Within PET-OMat-S (machine-learned potential), Pb4HgS3Se2 (I4mm) (remark: without LO-TO splitting) is found to have a highest zone-center phonon frequency of 183 cm-1.
Within r2SCAN, cubic CoV (Pm-3m) (remark: without LO-TO splitting) is found to have a highest zone-center phonon frequency of 236 cm-1.
orthorhombic RuPtO4 (Cmmm) (biaxially strained by +1.2% in the (001) plane) was studied in PBEsol (remark: without LO-TO splitting), where its highest zone-center phonon frequency equals 696 cm-1.
trigonal HfSnSe2Te2 (P-3m1) (-2.4% strain applied along the [0001] axis) was studied in rVV10 (remark: without LO-TO splitting), where its highest zone-center phonon frequency equals 221 cm-1.